Ag₂CoCu₃Sn₂ (Pm) was studied in DFT-LDA (remark: doubtful: it includes the strain energy of another functional's geometry), where its E_form equals 0.13 eV atom⁻¹.
AgCu₄In₄Pt₃ (P3m1) (in the unit cell of Ni₃AgCu₄In₄) was studied in DFT (PBEsol), where its electronic DOS in a window of about ±0.4 eV centered on the Fermi energy equals 0.300 states/eV per atom.
Within SevenNet-0+D3(BJ) (machine-learned potential), C₅H₁₃Cl₃N₂Mn (P2₁) is found to have an atomic volume of 10.5 Å^3/atom.
Within r2SCAN+rVV10, InSnCrH6 (P-6m2) is found to have a computed E_g of 0.00 eV.